Relaxed structures from a DFT study of the Ga vacancy at the perfect basal screw dislocation in GaN (P63mc)

They can include metastable forms and reference structures, such as a clean host or a free molecule. Learned potentials proposed many of the starting structures, and made any amorphous part.

The defect in the dipole's cell (Ga287N288, charge -2, net moment 1 μB), relaxed in r2SCAN:
575
Lattice="16.6421 -15.5336 1.5917 16.5744 15.5336 -1.592 0 0 12.7345" pbc="T T T"
N 23.267 7.436 -0.719
Ga 10.368 8.068 -0.605
N 21.414 4.9 -0.458
N 12.21 7.438 -0.464
Ga 21.433 8.084 -0.544
N 21.435 10.044 -0.507
Ga 12.215 10.662 -0.459
Ga 12.218 5.493 -0.417
Ga 17.735 5.511 -0.352
N 17.732 7.463 -0.422
Ga 15.893 8.092 -0.401
N 15.897 10.042 -0.39
Ga 17.735 10.682 -0.396
N 15.896 4.868 -0.328
N 17.736 12.633 -0.314
Ga 15.895 13.268 -0.277
N 12.2 2.259 -0.193
N 17.721 2.286 -0.18
Ga 15.892 2.917 -0.17
N 15.919 -0.314 0.121
N 21.407 -0.313 0.07
Ga 17.752 0.338 0.082
Ga 12.241 0.314 0.169
N 3.861 2.274 0.216
Ga 29.735 2.912 0.214
N 17.769 -2.897 0.313
Ga 15.935 -2.264 0.286
N 12.246 -2.921 0.379
Ga 21.491 -2.261 0.4
N 10.43 -0.328 0.369
N 26.006 2.224 0.394
Ga 10.414 -2.273 0.522
N 10.404 -5.504 0.642
Ga 7.607 2.901 0.569
N 7.609 4.848 0.622
Ga 26.034 5.462 0.611
Ga 23.316 -4.843 0.699
N 23.309 -2.903 0.722
Ga 6.7 -4.855 0.921
Ga 24.192 2.824 0.931
N 24.204 4.81 0.915
Ga 24.199 8.074 0.851
N 27.026 -5.528 0.981
N 6.689 -2.896 0.956
Ga 9.441 5.484 0.974
N 9.431 7.43 0.973
Ga 27.045 -2.287 1.142
Ga 20.499 5.517 1.144
N 20.495 7.469 1.065
Ga 13.132 8.082 1.137
N 13.14 10.026 1.14
Ga 20.503 10.676 1.103
N 28.885 -2.933 1.247
Ga 4.853 -2.275 1.173
N 9.39 2.243 1.241
N 13.142 4.855 1.197
N 18.658 4.879 1.244
N 14.972 7.451 1.191
Ga 18.658 8.096 1.162
N 18.661 10.049 1.186
Ga 14.973 10.676 1.207
Ga 6.643 0.348 1.319
N 20.48 2.291 1.302
Ga 14.978 5.502 1.253
N 14.984 12.624 1.303
Ga 18.656 13.267 1.286
N 27.122 -0.355 1.362
N 4.838 -0.322 1.396
N 14.964 2.271 1.438
Ga 13.134 2.909 1.388
Ga 18.653 2.925 1.386
N 32.547 -0.316 1.486
Ga 1.153 0.33 1.497
Ga 28.89 0.317 1.477
N 15.005 -13.258 1.741
N 18.708 -0.302 1.686
Ga 15.001 0.323 1.693
Ga 20.549 0.355 1.656
Ga 18.679 -12.61 1.762
N 13.174 -0.324 1.776
N 28.822 2.268 1.803
Ga 4.793 2.926 1.848
N 18.699 -10.66 1.918
Ga 15.01 -10.03 1.925
N 15.01 -2.908 1.895
Ga 13.174 -2.274 1.943
Ga 18.71 -2.253 1.888
N 13.178 -10.671 1.989
Ga 20.535 -10.017 2.007
N 15.01 -8.079 1.992
Ga 18.699 -7.43 2.011
N 18.704 -5.482 1.996
Ga 15.013 -4.857 1.986
N 20.543 -2.887 2.003
Ga 9.445 0.314 1.952
N 6.588 2.238 2.032
Ga 26.97 2.885 1.973
N 20.536 -8.073 2.105
Ga 13.166 -7.453 2.055
N 13.174 -5.501 2.066
Ga 20.549 -4.838 2.074
N 9.461 -8.104 2.221
Ga 9.472 -4.863 2.244
N 9.463 -2.909 2.155
N 26.99 4.846 2.168
Ga 6.661 5.491 2.205
Ga 24.236 -7.449 2.326
N 24.25 -5.505 2.311
Ga 24.299 -2.258 2.339
N 24.494 -0.394 2.271
N 7.634 -5.497 2.49
Ga 7.641 -2.26 2.537
Ga 23.277 5.471 2.516
N 23.269 7.439 2.461
Ga 26.096 -4.881 2.563
N 23.207 2.251 2.646
N 10.383 4.844 2.605
Ga 10.365 8.073 2.583
Ga 21.434 8.087 2.641
N 26.118 -2.96 2.687
N 21.424 4.885 2.731
N 12.207 7.44 2.721
N 21.436 10.045 2.677
Ga 12.209 10.665 2.727
N 3.92 -2.902 2.764
N 7.688 -0.316 2.755
Ga 10.374 2.902 2.831
Ga 12.216 5.494 2.767
Ga 17.736 5.509 2.832
N 17.731 7.462 2.76
Ga 15.892 8.092 2.784
N 15.896 10.042 2.797
Ga 17.734 10.682 2.788
Ga 29.784 -2.272 2.868
Ga 21.413 2.93 2.864
N 15.898 4.866 2.856
N 17.733 12.633 2.871
Ga 15.891 13.268 2.912
Ga 3.901 0.339 3.039
Ga 26.11 0.273 2.984
N 12.2 2.259 2.989
N 17.724 2.28 3.001
Ga 15.894 2.915 3.012
N 2.079 -0.315 3.064
N 29.813 -0.325 3.058
Ga 31.622 0.325 3.102
N 17.761 -13.257 3.333
Ga 15.926 -12.615 3.345
N 15.938 -0.314 3.295
N 21.453 -0.309 3.325
Ga 17.778 0.332 3.257
Ga 12.24 0.314 3.351
Ga 23.253 0.368 3.369
N 3.86 2.274 3.4
Ga 29.745 2.913 3.399
N 15.94 -10.665 3.503
Ga 17.774 -10.021 3.515
N 17.776 -2.895 3.491
Ga 15.94 -2.264 3.467
N 21.462 -10.659 3.6
Ga 12.243 -10.041 3.601
N 17.775 -8.072 3.596
Ga 15.935 -7.439 3.583
N 15.94 -5.489 3.58
Ga 17.781 -4.844 3.578
N 12.246 -2.92 3.561
Ga 21.489 -2.259 3.599
N 10.429 -0.327 3.551
N 26.027 2.245 3.572
N 12.24 -8.085 3.655
Ga 21.467 -7.433 3.712
N 21.473 -5.486 3.687
Ga 12.245 -4.869 3.662
Ga 10.414 -2.272 3.704
Ga 10.396 -7.459 3.795
N 10.405 -5.501 3.822
Ga 7.607 2.902 3.753
N 7.609 4.848 3.806
Ga 26.05 5.487 3.794
N 23.301 -8.094 3.894
Ga 23.317 -4.84 3.882
N 23.307 -2.902 3.896
Ga 24.202 8.087 4.031
Ga 6.701 -4.851 4.103
N 6.69 -2.893 4.139
Ga 24.218 2.893 4.141
N 24.219 4.858 4.099
N 27.019 -5.52 4.173
Ga 9.44 5.487 4.158
N 9.428 7.434 4.159
N 20.494 7.468 4.245
Ga 27.028 -2.277 4.323
Ga 20.497 5.514 4.327
Ga 13.128 8.087 4.321
Ga 18.657 8.096 4.345
N 13.133 10.033 4.326
Ga 20.502 10.68 4.286
N 28.868 -2.927 4.433
Ga 4.854 -2.273 4.355
N 9.39 2.242 4.425
N 13.14 4.856 4.381
N 18.656 4.878 4.427
Ga 14.975 5.503 4.435
N 14.969 7.453 4.374
N 18.661 10.049 4.368
Ga 14.967 10.679 4.391
N 27.086 -0.341 4.547
Ga 6.644 0.348 4.503
N 20.468 2.285 4.493
N 14.97 12.627 4.488
Ga 18.657 13.269 4.469
N 4.839 -0.321 4.579
N 14.961 2.271 4.617
Ga 13.132 2.91 4.57
Ga 18.649 2.923 4.573
N 32.54 -0.316 4.681
Ga 1.148 0.33 4.685
Ga 28.868 0.319 4.669
N 15.012 -13.258 4.925
Ga 18.678 -12.61 4.947
N 18.696 -0.306 4.875
Ga 15.003 0.322 4.868
Ga 20.534 0.35 4.889
N 13.175 -0.324 4.954
N 28.829 2.27 4.984
Ga 4.793 2.927 5.032
N 18.698 -10.66 5.102
Ga 15.015 -10.029 5.108
N 15.011 -2.908 5.074
Ga 13.175 -2.273 5.124
Ga 18.705 -2.255 5.077
Ga 9.445 0.314 5.136
Ga 26.989 2.908 5.147
N 13.183 -10.669 5.17
Ga 20.534 -10.017 5.19
N 15.012 -8.078 5.174
Ga 13.17 -7.449 5.238
Ga 18.699 -7.431 5.196
N 13.175 -5.498 5.248
N 18.703 -5.484 5.18
Ga 15.014 -4.856 5.169
N 20.537 -2.89 5.19
N 6.588 2.239 5.216
N 20.535 -8.073 5.287
Ga 20.547 -4.838 5.263
N 9.464 -2.905 5.337
N 27.003 4.865 5.347
N 9.467 -8.085 5.404
Ga 9.474 -4.858 5.426
N 24.323 -0.301 5.374
Ga 6.661 5.491 5.389
Ga 24.234 -7.444 5.511
N 24.243 -5.499 5.495
Ga 24.252 -2.219 5.508
N 23.263 7.472 5.638
N 7.636 -5.488 5.671
Ga 26.078 -4.856 5.746
Ga 7.641 -2.26 5.721
Ga 23.269 5.515 5.692
N 23.203 2.283 5.806
N 10.382 4.844 5.788
Ga 10.359 8.087 5.765
Ga 21.427 8.098 5.823
N 3.921 -2.9 5.947
N 26.075 -2.921 5.865
N 7.688 -0.316 5.938
N 21.423 4.898 5.912
N 12.2 7.446 5.904
N 17.73 7.463 5.942
N 21.433 10.053 5.86
Ga 12.197 10.676 5.911
Ga 10.374 2.903 6.014
Ga 21.409 2.936 6.05
N 15.893 4.868 6.038
Ga 12.213 5.498 5.95
Ga 17.733 5.51 6.014
Ga 15.892 8.094 5.966
N 15.896 10.044 5.977
Ga 17.734 10.683 5.97
Ga 29.765 -2.267 6.056
Ga 26.038 0.32 6.12
N 17.733 12.634 6.052
Ga 15.892 13.269 6.092
N 2.081 -0.315 6.247
Ga 3.902 0.339 6.222
N 12.199 2.259 6.171
N 17.709 2.28 6.18
Ga 15.887 2.916 6.194
N 29.778 -0.321 6.255
Ga 31.598 0.324 6.293
Ga 17.757 0.332 6.439
N 17.76 -13.257 6.518
Ga 15.924 -12.617 6.534
N 15.919 -0.316 6.474
N 21.445 -0.3 6.529
Ga 12.24 0.313 6.532
Ga 15.937 -2.264 6.65
N 3.861 2.274 6.584
Ga 29.737 2.908 6.591
N 15.939 -10.666 6.689
Ga 17.773 -10.022 6.7
N 12.248 -2.918 6.743
N 17.768 -2.901 6.673
N 10.429 -0.327 6.734
Ga 23.233 0.429 6.744
N 26.011 2.276 6.72
N 21.462 -10.659 6.784
Ga 12.254 -10.034 6.785
N 12.246 -8.079 6.837
N 17.773 -8.075 6.779
Ga 15.933 -7.44 6.767
N 15.937 -5.491 6.763
Ga 12.248 -4.866 6.846
Ga 17.779 -4.846 6.762
Ga 21.471 -2.246 6.795
Ga 21.467 -7.435 6.895
N 21.473 -5.492 6.869
Ga 10.415 -2.272 6.888
Ga 7.608 2.901 6.936
Ga 10.403 -7.446 6.979
N 10.408 -5.491 7.005
N 7.609 4.848 6.989
Ga 26.065 5.512 6.972
N 23.301 -8.095 7.078
Ga 23.31 -4.828 7.063
N 23.294 -2.885 7.077
N 24.236 4.946 7.25
Ga 24.201 8.078 7.222
Ga 6.701 -4.852 7.289
N 6.691 -2.893 7.323
Ga 24.211 2.997 7.263
Ga 9.439 5.488 7.34
N 9.426 7.435 7.338
N 27.005 -5.501 7.354
N 20.492 7.475 7.426
Ga 4.855 -2.273 7.539
Ga 26.988 -2.251 7.509
Ga 20.492 5.519 7.509
Ga 13.128 8.089 7.502
Ga 18.656 8.098 7.528
N 13.135 10.035 7.501
Ga 20.502 10.679 7.471
N 28.837 -2.913 7.618
N 9.39 2.242 7.609
N 13.138 4.857 7.563
N 18.648 4.88 7.607
Ga 14.974 5.504 7.618
N 14.968 7.455 7.557
N 18.66 10.051 7.551
Ga 14.968 10.679 7.572
N 26.973 -0.318 7.729
Ga 6.645 0.348 7.686
N 20.44 2.274 7.658
N 14.972 12.627 7.666
Ga 18.657 13.269 7.651
N 4.84 -0.321 7.763
N 14.958 2.271 7.801
Ga 13.13 2.91 7.753
Ga 18.642 2.921 7.751
N 32.543 -0.316 7.856
Ga 1.149 0.331 7.865
Ga 28.795 0.314 7.86
N 18.651 -0.311 8.045
N 15.005 -13.26 8.113
Ga 18.679 -12.61 8.131
N 13.169 -0.324 8.138
Ga 14.995 0.321 8.05
Ga 20.518 0.327 8.098
N 28.803 2.266 8.17
Ga 4.794 2.927 8.216
N 18.698 -10.661 8.286
Ga 15.011 -10.031 8.295
N 15.009 -2.909 8.258
Ga 13.174 -2.273 8.309
Ga 18.704 -2.253 8.259
Ga 9.446 0.313 8.32
Ga 26.955 2.882 8.327
N 13.18 -10.672 8.359
Ga 20.534 -10.018 8.374
N 15.011 -8.079 8.36
Ga 13.168 -7.449 8.425
Ga 18.696 -7.436 8.379
N 13.174 -5.498 8.434
N 18.697 -5.493 8.363
Ga 15.013 -4.858 8.353
Ga 20.542 -4.846 8.443
N 20.523 -2.917 8.364
N 24.305 -0.271 8.41
N 6.589 2.238 8.399
N 20.535 -8.074 8.471
N 9.464 -2.907 8.522
N 26.986 4.846 8.534
N 9.477 -8.065 8.585
Ga 9.473 -4.861 8.613
Ga 6.662 5.491 8.572
Ga 24.232 -7.44 8.693
N 24.237 -5.494 8.676
Ga 24.192 -2.198 8.72
N 23.223 2.427 8.803
N 23.264 7.449 8.829
N 7.635 -5.491 8.857
Ga 26.065 -4.837 8.931
Ga 7.641 -2.261 8.905
Ga 23.265 5.467 8.884
Ga 10.362 8.081 8.941
N 10.383 4.844 8.97
Ga 21.431 8.087 9.007
N 21.434 10.048 9.043
N 3.921 -2.9 9.131
N 26.044 -2.894 9.059
N 7.689 -0.317 9.122
N 21.404 4.902 9.092
Ga 12.215 5.497 9.133
N 12.204 7.444 9.086
N 17.73 7.464 9.126
Ga 15.892 8.094 9.149
Ga 12.205 10.673 9.091
Ga 29.769 -2.265 9.23
Ga 10.375 2.903 9.198
Ga 21.441 2.911 9.172
N 15.892 4.868 9.221
Ga 17.731 5.511 9.195
N 15.897 10.043 9.159
Ga 17.734 10.683 9.154
N 17.735 12.634 9.235
Ga 15.894 13.27 9.271
N 2.082 -0.315 9.428
N 29.787 -0.32 9.407
Ga 3.903 0.339 9.405
Ga 25.906 0.324 9.432
N 12.2 2.259 9.357
N 17.705 2.279 9.365
Ga 15.884 2.917 9.378
Ga 31.602 0.325 9.461
Ga 17.737 0.326 9.613
N 17.759 -13.257 9.702
Ga 15.922 -12.617 9.717
N 15.905 -0.318 9.66
N 21.355 -0.345 9.669
Ga 12.241 0.313 9.719
Ga 15.934 -2.266 9.834
N 3.861 2.274 9.768
Ga 29.727 2.909 9.769
N 15.938 -10.667 9.874
Ga 17.772 -10.023 9.884
N 15.935 -5.492 9.948
Ga 17.777 -4.848 9.944
N 12.248 -2.919 9.929
N 17.767 -2.903 9.859
N 10.43 -0.328 9.92
N 25.995 2.251 9.93
N 21.462 -10.659 9.968
Ga 12.24 -10.044 9.972
N 12.241 -8.086 10.023
N 17.772 -8.076 9.965
Ga 15.932 -7.441 9.952
Ga 12.247 -4.867 10.031
Ga 21.455 -2.204 9.962
Ga 21.466 -7.436 10.08
N 21.469 -5.495 10.055
Ga 10.415 -2.273 10.073
Ga 7.608 2.901 10.12
Ga 10.4 -7.45 10.171
N 10.407 -5.494 10.194
Ga 23.303 -4.827 10.246
N 7.61 4.847 10.172
Ga 26.033 5.471 10.162
N 23.301 -8.095 10.26
N 23.283 -2.888 10.277
Ga 24.155 2.841 10.36
Ga 24.198 8.071 10.403
N 27.015 -5.51 10.521
Ga 6.701 -4.855 10.473
N 6.69 -2.895 10.507
N 24.211 4.846 10.46
Ga 9.44 5.487 10.522
N 9.43 7.434 10.52
N 20.492 7.473 10.614
Ga 4.854 -2.274 10.723
Ga 27.018 -2.25 10.689
N 13.141 4.855 10.746
Ga 20.492 5.517 10.681
N 14.972 7.453 10.741
Ga 13.131 8.084 10.685
Ga 18.657 8.097 10.712
N 13.139 10.029 10.683
N 18.66 10.05 10.735
Ga 20.503 10.676 10.654
N 28.861 -2.921 10.795
N 9.391 2.242 10.792
N 20.454 2.297 10.831
N 18.647 4.885 10.792
Ga 14.977 5.503 10.803
Ga 14.972 10.678 10.755
N 14.982 12.625 10.849
Ga 18.657 13.267 10.835
N 4.84 -0.322 10.946
N 27.07 -0.322 10.892
Ga 6.645 0.347 10.87
Ga 13.132 2.909 10.938
Ga 18.64 2.93 10.923
N 32.544 -0.315 11.031
Ga 1.15 0.33 11.045
Ga 28.85 0.321 11.022
N 14.962 2.271 10.99
Ga 20.448 0.341 11.133
N 18.622 -0.311 11.243
Ga 14.999 0.321 11.242
N 14.998 -13.258 11.293
Ga 18.679 -12.61 11.314
N 13.172 -0.324 11.326
N 15.009 -2.909 11.445
Ga 18.7 -2.256 11.441
N 28.804 2.271 11.355
Ga 4.794 2.926 11.399
N 13.176 -10.673 11.542
N 18.698 -10.661 11.47
Ga 15.008 -10.032 11.478
N 15.01 -8.08 11.544
N 18.697 -5.489 11.548
Ga 15.012 -4.858 11.538
Ga 13.174 -2.274 11.494
Ga 9.446 0.313 11.503
Ga 26.944 2.877 11.522
Ga 20.534 -10.018 11.558
Ga 13.166 -7.453 11.609
Ga 18.697 -7.434 11.563
N 13.173 -5.501 11.618
Ga 20.542 -4.842 11.625
N 20.524 -2.908 11.564
N 6.589 2.238 11.583
N 20.534 -8.074 11.656
N 9.463 -2.909 11.707
N 24.535 -0.425 11.736
N 26.982 4.837 11.721
N 9.465 -8.094 11.77
Ga 9.471 -4.863 11.798
Ga 6.662 5.49 11.755
Ga 24.235 -7.444 11.874
N 24.247 -5.498 11.857
Ga 24.293 -2.281 11.896
N 7.634 -5.497 12.042
Ga 26.095 -4.875 12.113
Ga 7.641 -2.261 12.089
N 23.182 2.314 12.098
Ga 23.278 5.462 12.064
N 26.118 -2.954 12.243
N 10.384 4.844 12.154
N 3.921 -2.902 12.315
N 7.689 -0.317 12.306
Ga 23.06 0.43 12.287
Ga 29.781 -2.269 12.41
Ga 10.375 2.902 12.382
Ga 21.372 2.956 12.377
N 2.081 -0.315 12.611
N 29.81 -0.322 12.59
Ga 3.902 0.339 12.588
Ga 26.077 0.265 12.589
Ga 31.619 0.326 12.644
N 17.758 -13.257 12.884
Ga 15.922 -12.616 12.896
N 15.938 -10.666 13.056
Ga 17.772 -10.022 13.067
N 17.773 -8.074 13.149
Ga 15.933 -7.44 13.135
N 15.937 -5.491 13.132
Ga 17.778 -4.844 13.128
N 21.463 -10.659 13.151
Ga 12.235 -10.047 13.154
N 12.237 -8.089 13.207
N 21.474 -5.491 13.238
Ga 12.244 -4.871 13.214
Ga 21.467 -7.436 13.263
N 23.302 -8.095 13.443
Ga 10.393 -7.463 13.35
